Computed values

According to DFT-LDA, MnRhNiGa (Pmmm) has an energy of formation of -0.27 eV per atom.
At the GGA-PBEsol level, In₃IrO₆ (R-3) shows an energy of formation of -1.37 eV per atom.
At the GGA-PBEsol level, Ag2CuPS4 (I-42m) shows an energy of formation of -0.20 eV per atom.
According to r²SCAN, Sc₂Hf₂Pd₉Pt₃ (C2/m) has an energy of formation of -0.99 eV per atom.
At the HSE level, NbAlCo (P6₃/mmc) (remark: doubtful: a missing or small moment may come from starting with too little spin, or none) shows an energy of formation of -0.15 eV per atom.
At the r²SCAN+D3(BJ) level, Bi2S2ICl (P3m1) shows an energy of formation of -0.69 eV per atom.
At the HSE level, Hf₂TaSi₂Ge (Cmmm) shows an energy of formation of -0.40 eV per atom.
According to r²SCAN, AgCd2InS4 (Cm) has an energy of formation of -0.66 eV per atom.
According to r²SCAN, Np₂Se₅ (P4₂/nmc) (remark: doubtful: it includes the strain energy of another functional's geometry) has an energy of formation of -1.37 eV per atom.
According to r²SCAN, Ca₂HgO₂Br₂ (C2/m) has an energy of formation of -2.17 eV per atom.
According to r²SCAN, LiAg₂PCl₆ (R3) has an energy of formation of -0.93 eV per atom.
At the GGA-PBEsol level, Hf₂InP (P6₃/mmc) shows an energy of formation of -0.82 eV per atom.
At the r²SCAN level, YW₄Cu₃O₁₂ (Im-3) shows an energy of formation of -1.81 eV per atom.
At the DFT-LDA level, Pb₃Mg₃S₂Se₄ (P-3m1) (remark: doubtful: it includes the strain energy of another functional's geometry) shows an energy of formation of -0.90 eV per atom.
According to vdW-DF3-opt1, LiMgPdPb (F-43m) has an energy of formation of -0.45 eV per atom.
At the optB88-vdW level, Si₂H₄O₂SSe (Pc) (remark: doubtful: it includes the strain energy of another functional's geometry) shows an energy of formation of -0.50 eV per atom.
According to optB88-vdW, Nb₃S₂ (I4/mmm) has an energy of formation of -0.88 eV per atom.
At the GGA-PBEsol level, inverse Heusler Fe₂CoGe shows an energy of formation of -0.21 eV per atom.
According to GGA-PBEsol, LuScGe₂O₇ (C2) has an energy of formation of -2.66 eV per atom.
According to MACE-MPA-0 (machine-learned potential), Y₂ZrN₃ (P-3m1) has an energy of formation of -1.76 eV per atom.
At the PET-OMAD-S (machine-learned potential) level, Al4NAs3 (Pmm2) shows an energy of formation of -0.51 eV per atom.
According to AM05, Mg₃Y₂LuN₃O₃ (C2/m) (remark: doubtful: it includes the strain energy of another functional's geometry) has an energy of formation of -2.23 eV per atom.
At the HSE level, NaMnAsO₄ (I-4) shows an energy of formation of -1.73 eV per atom.
At the r²SCAN level, CaCdPH (P63mc) shows an energy of formation of -0.69 eV per atom.